Formula  Symmetry  System  Method  Remark  Result
CoIr$_{7}$Ru$_{4}$  No. 5  -  TM  doubtful: it includes the strain energy of another functional's geometry  enthalpy of mixing ΔH$_{mix}$ from the Immm end members RuCo$_{2}$ and RuIr$_{2}$ 3.528 meV/atom
AgAu  No. 164  neutral vacant silver site ($\mathrm{Va_{Ag}}$), 36-atom supercell  r2SCAN+rVV10  doubtful  DOS within ~0.4 eV of E$_{F}$ 0.318 states/eV per atom
BiGaIr2Nb2  No. 43  point defect Pd_{Ir}, 1 out of 8  r2SCAN+rVV10  -  theoretical maximum gap around the Fermi energy 0.702 eV; theoretical ε(lowest unoccupied) − ε(highest occupied) 0.000 eV
Al$_{4}$C$_{6}$Hf$_{2}$Nb  No. 166  indium on the aluminum site ($\mathrm{In_{Al}}$) (4-fold site), 1 out of 16  hybrid DFT (HSE06)  -  DOS within ~0.4 eV of E$_{F}$ 0.139 states/eV per atom